Calculated properties

| formula | space group | functional | heat of formation [eV/atom] |
|---|---|---|---|
| monoclinic C4 O6 Y2 | C2/m | r2SCAN+rVV10 | -1.90 |
| rhombohedral Ca2 Fe1 Ni1 O6 | R3̄ | r2SCAN+U | -1.99 |